defect chalcopyrite ZnAl2Te4 | r2SCAN+rVV10 | mean on-site force constant Φ_ii of Zn: 82 N/m | mean on-site force constant Φ_ii of Al: 137 N/m | mean on-site force constant Φ_ii of Te: 114 N/m
tetragonal praseodymium platinum boride (PrPt3B) [P4mm] | r²SCAN | mean on-site force constant Φ_ii of Pr: 124 N/m | mean on-site force constant Φ_ii of Pt: 166 N/m | mean on-site force constant Φ_ii of B: 132 N/m